DFT results

| crystal | space group | system | theory | remark | energy relative to the Pm ordering with 50% unlike pairs [meV/atom] |
|---|---|---|---|---|---|
| monoclinic ordered Ga$_{0.375}$Al$_{0.625}$N | #6 | Pm-ordered, unlike-pair fraction 58% | r2SCAN+D3(BJ) | doubtful: it includes the strain energy of another functional's geometry | -4.240 |